Simulation summary

At the r2SCAN-D4//ωB97X-D3(BJ) level, the protolysis reaction TaI5(g) + CH3CH(CH3)OH(g) → Ta(CH3CH(CH3)O)I4(g) + HI(g) (remark: the same calculation in ωB97M-V missed its lab check on activation energies) shows an activation enthalpy at 298 K relative to the separated reactants on the singlet surface of -19.3 kJ mol⁻¹.
According to PW6B95-D3(BJ)//ωB97X-D3(BJ), the gas-phase ligand exchange SiH(CH3)2(N(CH3)2) + Al(CH3)3 → Si(CH3)3(N(CH3)2) + AlH(CH3)2 (remark: not checked against measurements) has an activation enthalpy at 298 K relative to the separated reactants on the singlet surface of 55.5 kJ mol⁻¹.
According to PW6B95-D3(BJ)//ωB97X-D3(BJ), the gas-phase reaction MoCp2 + Si(OH)(NH2)3 → MoH(OSi(NH2)3)Cp2 (second reactant: a molecular model of a silanol on nitride; surface modeled: silicon nitride) (remark: not checked against measurements) has an activation enthalpy at 298 K relative to the separated reactants on the singlet surface of 25.3 kJ mol⁻¹.
According to r2SCAN-D4//ωB97X-D3(BJ), the gas-phase protolysis W(OH)3F3 + H2O → W(OH)4F2 + HF (remark: the same calculation in ωB97M-V missed its lab check on activation energies) has an activation enthalpy at 298 K relative to the separated reactants on the singlet surface of 48.8 kJ mol⁻¹.